PET-MAD-S 1.6 (machine-learned potential) predicts that Pb5SnS5Se (P3m1, no. 156) (+2.4% biaxial strain in the (0001) plane) has a lowest optical phonon at the zone centre (negative if imaginary) of -25.92 cm⁻¹.
HSEsol+SOC gives Ru3RhSn8 (P422, no. 89) (+2% biaxial strain in the (100) plane, other dimensions held) a density of states within about 0.4 eV of the Fermi level of 0.411 states/eV per atom, an energy relative to the unstrained cell of 15.16 meV/atom and a mean in-plane stress, positive in tension of 6.115 GPa.
r2SCAN gives ordered Sr0.5Ca0.5Au (Amm2, no. 38) a density of 7.915 g/cm³, a mean distance to the nearest neighbour of 3.043 Å, a lattice constant a of 4.619 Å, a lattice constant b of 4.177 Å, a lattice constant c of 11.34 Å and a mean distance from the Au site to its first shell of neighbours of 3.101 Å.
SevenNet-l3i5 (machine-learned potential) gives Lu2TaNbO8 (I-4, no. 82) a formation energy of -3.2 eV/atom.
PBEsol predicts that InGe2Te3 (P-3m1, no. 164) has a lowest optical phonon at the zone centre (negative if imaginary) of 52.15 cm⁻¹, a resistivity from phonons at 300 K (in the basal plane) of 54.71 μΩ cm, a resistivity from phonons at 300 K (along c) of 46.38 μΩ cm, an electron-phonon coupling constant λ of 0.807 and an electrons' mean free path at 300 K of 4.263 nm.
HSEsol gives titanium digermanide (I4/mmm, no. 139) a density of states within about 0.2 eV of the Fermi level of 0.695 states/eV per atom and a mean Fermi velocity of 5.374 10⁵ m/s.
r2SCAN predicts that HfTiPd2W2 (Imm2, no. 44) has a formation energy of -0.1 eV/atom.
r2SCAN gives 3R-ScCuO2 (+0.5% biaxial strain in the (11-20) plane) a lowest optical phonon at the zone centre (negative if imaginary) of 138.5 cm⁻¹.